Computed values

r2SCAN gives Sr4AsPClBr in P2/m a heat of formation of -1.9 eV per atom.
r2SCAN predicts that intermetallic Ta4Pt4AlIn3 in P-43m, No. 215 has a heat of formation of -0.6 eV per atom.
HSE06 predicts that intermetallic Pt2CuZn in R-3m, No. 166 (remark: doubtful: it includes the strain energy of another functional's geometry) has a heat of formation of -0.4 eV per atom.
r²SCAN+D3(BJ)-ATM predicts that titanium molybdenum silicide (TiMoSi) in Pnma, No. 62 (remark: doubtful: it includes the strain energy of another functional's geometry) has a heat of formation of -0.7 eV per atom.
r2SCAN gives HfZr3SiC2 in Cmcm a heat of formation of -0.9 eV per atom.
rVV10 predicts that Pb4At7I in Cm has a heat of formation of -0.7 eV per atom.
PET-MAD-S 1.6 (machine-learned potential) predicts that Ag3PSe4 in Pmn21, No. 31 has a heat of formation of -0.2 eV per atom.
HSE06 predicts that magnesium tin zinc oxide (MgSnZn2O4) in Cm, No. 8 (remark: doubtful: it includes the strain energy of another functional's geometry) has a heat of formation of -1.6 eV per atom.
PET-OMAD-S (machine-learned potential) predicts that Bi5As3Se12 in Pm (remark: doubtful: it relaxed to a cell whose proportions differ from the given one's by over 8%) has a heat of formation of -0.2 eV per atom.
BEEF-vdW predicts that SrTeO4 in P2/c has a heat of formation of -1.8 eV per atom.
r²SCAN+SOC gives BaPt2GeBi in P21/m, No. 11 a heat of formation of -0.7 eV per atom.
SevenNet-l3i5 (machine-learned potential) gives intermetallic Rh5CuAl6 in Immm, No. 71 a heat of formation of -1.0 eV per atom.